First-principles data

Within HSE06, HgNiOsO6 [P312, No. 149] is found to have a largest sphere-integrated Ni moment magnitude of 1.64 μB. Within HSE06, CrHPO3·2H2O [P2_12_12_1, No. 19] is found to have a largest sphere-integrated Cr moment magnitude of 3.13 μB. Within HSE06, SrCrF6 [C2/m, No. 12] is found to have a largest sphere-integrated Cr moment magnitude of 1.63 μB. Within HSE06, Sr2CaCu3O6 [P4/mmm] is found to have a largest sphere-integrated Cu moment magnitude of 0.57 μB. Within HSE06, Ag2PbAuBr8 [P2/m] is found to have a largest sphere-integrated Br moment magnitude of 0.19 μB and a largest sphere-integrated Ag moment magnitude of 0.14 μB. Within HSE06, La3GeS6 [Cmc2_1, No. 36] is found to have a largest sphere-integrated Ge moment magnitude of 0.15 μB and a largest sphere-integrated S moment magnitude of 0.14 μB. Within HSE06, KNi3(CO3)4 [R32] is found to have a largest sphere-integrated Ni moment magnitude of 1.66 μB. Within HSE06, Au3F8 [P2_1/c, No. 14] is found to have a largest sphere-integrated Au moment magnitude of 0.62 μB. Within HSE06, BaYb2Se4 [Pnma, No. 62] is found to have a largest sphere-integrated Yb moment magnitude of 0.96 μB. SnW3(PO4)6 [P1] was studied in HSE06, where its largest sphere-integrated W moment magnitude equals 0.91 μB. Within HSE06, Ag3Sb2F18 [P2_1/c, No. 14] is found to have a largest sphere-integrated Ag moment magnitude of 0.63 μB. NaHg2F6 [C2/m, No. 12] was studied in HSE06, where its largest sphere-integrated Hg moment magnitude equals 0.18 μB and its largest sphere-integrated F moment magnitude equals 0.16 μB.